Ir<sub>2</sub>AuZn<sub>3</sub> in C2/m by PBEsol -> DOS within ~0.4 eV of E<sub>F</sub> 0.237 states/eV per atom
NbMo7 in P4/mmm, W substituting for Nb, 1 in 4 by r²SCAN -> DOS within ~0.4 eV of E<sub>F</sub> 0.523 states/eV per atom
BaIn4Ga3 in P4/mmm, neutral Ga vacancy (8-fold site), 32-atom cell by HSE06 -> DOS within ~0.4 eV of E<sub>F</sub> 0.280 states/eV per atom
Zr<sub>8</sub>C<sub>4</sub>O<sub>3</sub> in C2/m, N incorporated on the C sublattice (site 3 of 3), 1 in 8 by HSE06 -> DOS within ~0.4 eV of E<sub>F</sub> 0.294 states/eV per atom